With r2SCAN, we obtain for interstitial O in amorphous In-Zn oxide (In:Zn = 2:1) (at a site where it rests at charge 0 as a peroxide ion, with O bonded to In at 2.20 Å, In at 2.26 Å, and O bonded to In at 2.18 Å, In at 2.26 Å, In at 2.31 Å) (remark: a learned potential made the glass; not checked against measurements, and a related check on crystals missed; a single hole may be bound too weakly; one site in one model) an effective correlation energy U of 0.09 eV.
With HSE06, we obtain for a vacancy of O next to interstitial H in α-Al2O3 (space group R-3c) (in its lowest form at each charge) (remark: not checked against measurements) a transition level above valence band (-1/-3) of 7.80 eV, a pressure coefficient of the transition level's height above the valence band (-1/-3) of 36 meV/GPa and a pressure coefficient of the transition level's depth below the conduction band (-1/-3) of 15 meV/GPa.
Calculations on AlN(10-10), with one F on each top Al and one H on each top N, after replacing 3.2 N per nm² by 3 F each (0.93 nm² supercell) with r2SCAN+rVV10 (remark: a rebuilt layer, which a real surface needn't reach; from a provisional projection) yield a mean F-Al ICOHP (added F bonded to 2 Al) of -5.06 eV and a mean F-Al bond order ICOBI (added F bonded to 2 Al) of 0.38.
Calculations on a Ga atom (bonded to 4 O; 3.63 Å from the defect) at an O vacancy holding two H (charge 0; as two H on metals; the missing O was bonded to 3 In and 1 Zn; nearest metals In at 2.0 Å, In at 2.2 Å, In at 2.3 Å, Zn at 3.1 Å and Ga at 3.6 Å) in amorphous indium gallium zinc oxide with an atomic ratio of In:Ga:Zn = 2:1:1 with r2SCAN (remark: not checked against measurements; a learned potential made the glass; with the core hole its sign may differ) yield an initial-state Ga 1s binding-energy shift (relative to its element's mean in the defect-free film) of -0.07 eV and an initial-state Ga 1s binding-energy shift (relative to the same atom without the defect) of -0.13 eV.
With r2SCAN ΔSCF on r2SCAN+rVV10 geometries, we obtain for a surface Cu atom (bonded to 9 Cu, and to O of the adsorbate; level with the adsorbate-free surface's top heavy atom) beside reacted POCl3 (split into Cl2OP (on Cu) and Cl (on Cu)) on bare Cu(111) surface (surface concentration Γ = 1.14 nm⁻²) (remark: its lab check passed, but had no case like this; other products may be lower) a core-level Cu 2p3/2 binding energy (from the Fermi level, calibrated to one measured line) of 932.50 eV, a core-level Cu 2p3/2 binding-energy shift (relative to the substrate's own line) of -0.30 eV, an initial-state part of the Cu 2p3/2 shift (relative to the substrate's own line) of -0.32 eV and a final-state (screening) part of the Cu 2p3/2 shift (relative to the substrate's own line) of 0.02 eV.
With harmonic transition-state theory on RPBE//rev-vdW-DF2, we obtain for the reaction RuO(PhEt)* → Ru(PhEt)* + O* on Ru(10-11) (PhEt: ethylbenzene) a log10 of the forward rate constant in s⁻¹ (200 °C) of 13.0, a log10 of the forward rate constant in s⁻¹ (300 °C) of 13.1, a log10 of the forward rate constant in s⁻¹ (400 °C) of 13.1 and a log10 of the backward rate constant in s⁻¹ (300 °C, per site at unit coverages) of 4.7.
With r2SCAN+rVV10, we obtain for TiO2:Ge (rutile, 1 Ge_Ti in 16 f.u.) (relaxed to zero stress) (remark: not checked against measurements) an energy relative to 0.937 rutile TiO2 + 0.063 rutile GeO2 of 11.7 meV per formula unit.
With r2SCAN molecular dynamics, we obtain for the recoil ejection of F from the surface of rearranged form of amorphous SiO2 with F (one trajectory with 8.741 eV imparted along the outward normal to the topmost atom, F, held to the surface by 1 F-Si bond, 1.45 nm² surface cell at 0 K) (remark: a learned potential made the glass) a gain in potential energy (at 5.93 fs) of 1.75 eV, a gain in potential energy (at 12.92 fs) of 3.87 eV, a gain in potential energy (at 21.68 fs) of 5.56 eV, a gain in potential energy (at 32.79 fs) of 6.53 eV, a gain in potential energy (at 46.16 fs) of 6.90 eV and a gain in potential energy (at 61.28 fs) of 7.22 eV.
With RPBE + transition-state theory with r2SCAN vibrations, we obtain for Al on Ti's site paired with one Ti vacancy in Al3Ti (space group I4/mmm) (D022 structure) (remark: the same calculation in r2SCAN missed its lab check on diffusion in compounds) a log10 of the defect's own diffusion coefficient in cm²/s at 300 °C (in the basal plane) of -27.2.
With PBEsol on r2SCAN geometries, we obtain for La on W's site in amorphous WN (mean over sites) (remark: not checked against measurements; a learned potential made the glass; only 1 site gave a value; sites were chosen for an easy hop of the host's atom) a barrier to hop into a neighbouring W vacancy of 0.46 eV and an activation energy of the vacancy hop relative to W's own (barrier difference less binding) of -0.96 eV.
With HSE06 on r2SCAN geometries, we obtain for rhombohedral InGaZnO4 (R3m) with Nb substituting for 25% of the Zn (3.1×10²¹ dopants per cm³) (host crystal with unmixed Ga and Zn layers at its undoped r2SCAN lattice constants, regularly spaced neutral dopants, without spin-orbit effects) (remark: not checked against measurements; the valence band edge is ill-defined) a mean energy of the majority-spin Nb d level in the conduction band (above the valence band edge) of 3.37 eV, a bottom of the majority-spin Nb d level in the conduction band (above the valence band edge) of 3.27 eV, a top of the majority-spin Nb d level in the conduction band (above the valence band edge) of 3.47 eV, a filling of the majority-spin Nb d level in the conduction band of 100 % and a share on Nb of the majority-spin Nb d level in the conduction band of 79 %.
With PBE0-D3(BJ)/SMD//B3LYP-D4 with 12 explicit outer waters, we obtain for the aqueous equilibrium [Ag(H2O)4]⁺ + SO4²⁻ ⇌ [Ag(SO4)(H2O)3]⁻ + H2O (ligand, in any protonation state: sulfate) (remark: the same calculation in ωB97M-V/SMD missed its lab check; the method's mean absolute error on like measurements is 2.2 log units) a log10 of the binding constant at 25 °C of 0.7.
Calculations on the gas-phase dissociation Rh(EtCp)2⁻ → Rh(EtCp) + EtCp⁻ with ωB97M-V//ωB97X-D3(BJ) (remark: not checked against measurements; a ground state's spin is unsure) yield a dissociation energy at 0 K of 2.39 eV.
Calculations on an isolated neutral Se–Hg atom pair (lowest electronic state found, classical scattering, repulsive part of the potential, vs. center-of-mass energy) with scalar-relativistic CCSD(T) (remark: not checked against measurements) yield a momentum-transfer cross section (at 100 eV) of 4.95 Å², a momentum-transfer cross section (at 300 eV) of 3.25 Å², a momentum-transfer cross section (at 1000 eV) of 1.87 Å² and a momentum-transfer cross section (at 3000 eV) of 1.02 Å².
With HSE06 on r2SCAN geometries, we obtain for an O atom (bonded to 1 Ga and 2 Zn; 2.75 Å from the defect) at an O vacancy (charge 0; the missing O was bonded to 4 Zn; nearest metals Zn at 1.5 Å, Zn at 1.5 Å, Zn at 1.8 Å, Ga at 2.9 Å and Zn at 3.0 Å) in a-GaZnO (Ga:Zn = 1:2) (remark: such values missed their lab check; a learned potential made the glass) a quadrupole coupling C_Q of ¹⁷O of 5.02 MHz.
Calculations on the gas-phase dissociation SiH3(OiPr) → SiH2(OiPr) + H with r2SCAN-D4//ωB97X-D3(BJ) (remark: not checked against measurements) yield a bond dissociation energy at 0 K of 3.70 eV.